compound; symmetry; theory; remark; highest phonon wavenumber at q = 0 (without LO–TO splitting) [cm-1]
Ca3SbCl3; No. 221; PBEsol; without LO-TO splitting; 262